the first transition state in the aqueous cleavage of the Hf-O bond of Hf(OH)3-OHf(OH)3 (a cluster model of HfO2) by HF, 4 further explicit waters, etchant at 1 mol/L, a path on which the metal first binds the new group; at this point: Hf-F forms by ωB97M-V/SMD//B3LYP-D4 => WBI(Hf–O_leaving) 0.51, IAO charge on the central Hf atom 1.81 e, intrinsic atomic orbital (IAO) charge of the departing oxygen -0.81 e, bond order (Wiberg) of the nascent Hf–F bond 0.06